DFT results

According to r2SCAN meta-GGA, an In atom (bonded to 5 O; 3.99 Å from the defect) at an O vacancy (charge +2; the missing O was bonded to 2 In, 1 Ga and 1 Zn; nearest metals In at 2.3 Å, Zn at 2.4 Å, In at 2.5 Å, Ga at 2.8 Å and Zn at 3.3 Å) in amorphous InGaZnO4 (remark: not checked against measurements; a learned potential made the glass; without the cell's charged background, about 0.2 eV higher per unit of positive charge; with the core hole its sign may differ) has an initial-state In 1s binding-energy shift (relative to its element's mean in the defect-free film) of -0.33 eV and an initial-state In 1s binding-energy shift (relative to the same atom without the defect) of -0.15 eV.

According to r2SCAN meta-GGA, an In atom (bonded to 6 O; to 5 O without the defect; 3.52 Å from the defect) at an O vacancy (charge +2; the missing O was bonded to 3 In; nearest metals In at 2.3 Å, In at 2.3 Å, In at 2.5 Å, In at 3.1 Å and In at 3.2 Å) in amorphous indium gallium zinc oxide with an atomic ratio of In:Ga:Zn = 10:1:1 (remark: not checked against measurements; a learned potential made the glass; without the cell's charged background, about 0.2 eV higher per unit of positive charge; with the core hole its sign may differ) has an initial-state In 1s binding-energy shift (relative to its element's mean in the defect-free film) of -0.06 eV and an initial-state In 1s binding-energy shift (relative to the same atom without the defect) of 0.09 eV.